When CdSiP₂ chalcopyrite (T = 300 K) is calculated with DFT (r2SCAN), the median free path ℓ of the phonons that carry heat is 390 nm, the median group velocity of heat-carrying phonons is 2.8 km s⁻¹ and the median heat-carrier lifetime is 110 ps.
We ran DFT (r2SCAN) on tetragonal AgCuCdSiSe₄ [I4̄] (T = 300 K) and found that its 50% thermal conductivity accumulation frequency at 100 nm grain size is 30 cm^-1 and its 90% thermal conductivity accumulation frequency at 100 nm grain size is 91 cm^-1.
When electron transport in olivine-type CaYGaO₄ is calculated with r2SCAN + SOC, the S (600 K, doping 1e+18 cm⁻³) is -483 μV/K, the S (600 K, doping 1e+19 cm⁻³) is -288 μV/K and the S (600 K, doping 1e+20 cm⁻³) is -118 μV/K.
We ran DFT (r2SCAN) on monoclinic KBPO₄F [Cc] (T = 300 K) and found that its κph ∥ a is 4.3 W/m-K, its κ_lat (b axis) is 4.0 W/m-K and its lattice thermal conductivity along the c axis is 0.87 W/m-K.